Calculated properties

La2Li3P3 (space group R-3m, no. 166) | r2SCAN+rVV10 | formation enthalpy: -1.32 eV atom⁻¹
PdLaP (space group P63/mmc, no. 194) | r2SCAN | formation enthalpy: -1.44 eV atom⁻¹
BaNaSb (space group P4/nmm, no. 129) | r2SCAN | formation enthalpy: -1.05 eV atom⁻¹
AlGaSb2 (space group P-4m2, no. 115) | r2SCAN+rVV10 | formation enthalpy: -0.22 eV atom⁻¹
dimanganese boride (space group I4/mcm, no. 140), nonmagnetic calculation | PBE | formation enthalpy: -0.38 eV atom⁻¹ [experiment: Mn2B (tetragonal, I4/mcm): formation enthalpy -91.6 kJ/mol (298 K)]
CuBS2 (space group Pna21, no. 33) | r2SCAN | formation enthalpy: -0.44 eV atom⁻¹
ThLa3N4 (space group R3m, no. 160) | r2SCAN | formation enthalpy: -1.59 eV atom⁻¹
orthorhombic perovskite potassium calcium fluoride | r2SCAN+rVV10 | formation enthalpy: -3.75 eV atom⁻¹
Ti2ZrBa3O9 (space group P-3m1, no. 164) | r2SCAN+rVV10 | formation enthalpy: -3.54 eV atom⁻¹
Os2TaEr (space group P4/mmm, no. 123) | r2SCAN | formation enthalpy: -0.43 eV atom⁻¹
MgLaSi (space group P4/nmm, no. 129) | r2SCAN | formation enthalpy: -0.58 eV atom⁻¹
GaPbSrF7 (space group C2/m, no. 12) | r2SCAN | formation enthalpy: -3.23 eV atom⁻¹